DFT results

crystal  symmetry  functional  direction-averaged hole mass m$_h$ (harmonic mean) [m_0]
LiBaScSb$_2$  I$\bar{4}$m2  TASK  0.511